tetragonal rutile tin dioxide, Ca_Sn defect, charge 0, spin 1, about C2v symmetry, nucleus: Sn with 6 O at 1.96 to 2.14 Å, 2.14 Å from the atom with the most spin, mean of 2 alike; DFT-HSE06 (remark: the isotropic part lacks core polarization); smallest-magnitude principal value of the ¹¹⁹Sn hyperfine tensor 52.8 MHz; A(¹¹⁹Sn) principal value (middle in magnitude) 56.2 MHz; largest-magnitude ¹¹⁹Sn A-tensor principal component 63.1 MHz
α-cristobalite SiO2 (101) with silanol number αOH = 4.9 nm⁻² (single silanols), I atom (bonded to In; accepting an H bond from O; one of 3 alike) of intact adsorbed InI3, coverage 0.61 per nm²; HSE06 ΔSCF on r2SCAN+rVV10 geometries (remark: not checked against measurements); I 3d5/2 binding energy shift relative to I bonded to In in gas-phase InI3 -0.81 eV
RhO(hfac)* → Rh(hfac)* + O* over Rh(100), hfac: hexafluoroacetylacetonate; harmonic transition-state theory on optB88-vdW//rev-vdW-DF2 (remark: the same calculation in rev-vdW-DF2 missed its lab check on barriers; a bond is so stretched that an adsorbate may be little more than its pieces); 300 °C reverse rate constant per site at unit coverages, log10(k/s⁻¹) 9.4
amorphous oxide of Ga and Zn in the atomic ratio 1:5, Zn atom (bonded to 4 O; 2.58 Å from the defect) at an O vacancy holding two H (charge +2; as one H on metal and a hydroxyl; the missing O was bonded to 1 Ga and 3 Zn; nearest metals Ga at 1.8 Å, Zn at 1.9 Å, Zn at 2.5 Å, Ga at 3.2 Å and Zn at 3.2 Å); DFT-r2SCAN (remark: such values missed their lab check; a learned potential made the glass); ⁶⁷Zn NMR quadrupolar coupling parameter C_Q 17.0 MHz; quadrupole asymmetry parameter η 0.68
AlN(0001), with three F for every four top Al atoms, after adsorbing 4.0 HF per nm², 1.00 nm² cell; r2SCAN+rVV10 (remark: a rebuilt layer, which a real surface needn't reach; the polar slab has an unscreened field); mean Bader charge of added H bonded to 1 N 0.45 e; d_H-N (avg.), added H bound to 1 N 1.025 Å
hydroxylated (0001) surface of hexagonal La2O3 with 10.0 OH groups per nm², Cl atom (bonded to 2 La of the surface; accepting 3 H bonds from O) of reacted SiMe3Cl (split into C3H9Si (on O) and Cl (on La)), coverage 0.83 per nm²; r2SCAN ΔSCF on r2SCAN+rVV10 geometries (remark: not checked against measurements; one of several forms of this termination; the surface is metastable, as it has a lower form; other products may be lower; a little less sure, as it converged slowly); Cl 2p3/2 binding energy shift relative to Cl bonded to Si in gas-phase trimethylchlorosilane -3.89 eV; final-state (screening) part of the Cl 2p3/2 shift (relative to Cl bonded to Si in gaseous SiMe3Cl) -1.52 eV
hydroxylated α-Al2O3(0001) surface with 15.3 bridging OH groups per nm², surface O atom (bonded to H and 2 Al, and to Ga of the adsorbate; 0.1 Å above the adsorbate-free surface's top heavy atom) beside the adsorbed product of the step O-H* + O-GaMe2* → (O)2GaMe* + CH4 (earlier: GaMe3 binds at O-H and loses Me as CH4), coverage 0.73 per nm²; r2SCAN+rVV10 (remark: the product may have lower forms); length of the O–H bond 0.96 Å; min. O-Al bond distance 1.89 Å; longest O-Al bond distance 2.08 Å; interatomic distance of the O-Ga bond (substrate to adsorbate) 1.99 Å
pristine TiN(100), C atom (bonded to H, 2 C and Ru; one of 5 alike) of intact adsorbed RuCpEt(CO)2, coverage 0.86 per nm²; PBEsol ΔSCF on r2SCAN+rVV10 geometries (remark: not checked against measurements; the hole is probably overscreened in this small cell; a charge-transfer final state, so the main line may lie higher); core-level C 1s binding-energy shift (relative to C bonded to H, 2 C and Ru in gaseous RuCpEt(CO)2, after adding the adsorbate-free surface's work function) -2.38 eV
cobalt monosilicide (P213, #198), freestanding 0.62-nm-thick (110)-oriented thin film, 12 atomic layers, both faces Si-terminated and cut 0.58 Å above the next Co/Si layer, with 3.7 H atoms/nm² adsorbed in an ordered layer on the top face, 300 K, current along [001], by projection on atomic spheres; DFT-r2SCAN (remark: magnetic here, unlike the bulk, perhaps spuriously; functionals differ widely on its moments); G_layer/G_total (ballistic, layer 6 from the top, Si) 1.1 %; G_layer/G_total (ballistic, layer 7 from the top, Si) 0.9 %; layer-resolved ballistic conductance fraction (layer 8 from the top, mixed Co–Si plane) 10.9 %; G_layer/G_total (ballistic, layer 9 from the top, Co) 11.0 %; G_layer/G_total (ballistic, layer 10 from the top, Co) 6.6 %; layer-resolved ballistic conductance fraction (layer 11 from the top, mixed Co–Si plane) 18.4 %
ordered Mg0.25Zn0.75Se (P-43m, #215), Ta_Zn defect, an ordered alloy, with the pure elements as reservoirs; r2SCAN with HSE06 band edges (remark: not checked against measurements); defect formation enthalpy with the Fermi energy at midgap 2.17 eV; most stable charge state with the Fermi level at midgap 1 e
the reaction SiHCl3* → SiCl3* + H* on Si-terminated tetragonal WSi2(112) precovered with 4.8 CH3 per nm², 1.24 nm² cell; harmonic transition-state theory on rev-vdW-DF2 (remark: this method missed its lab check on clean surfaces' barriers; the layer rearranges into a higher form than its reference, and a lower one may exist; may be too fast, as any rise to the separated fragments isn't counted); decadic logarithm of the forward rate coefficient in s⁻¹ at 200 °C -3.4; decadic logarithm of the forward rate coefficient in s⁻¹ at 300 °C -0.7; decadic logarithm of the forward rate coefficient in s⁻¹ at 400 °C 1.2; log10 of the reactive sticking coefficient at 300 °C, neglecting site blocking by the layer -14.7
an extra Ir atom in amorphous Al2SiO5, charge +1, mean over cells; DFT-r2SCAN (remark: a learned potential made the glass; a saddle is unconfirmed); Bader charge of Ir at the transition state of migration 0.24 e; M_tot (migration transition state) 0.0 μB; distance from Ir to its nearest atom at the transition state of migration 2.00 Å; strain energy of the glass at the transition state of migration 3.62 eV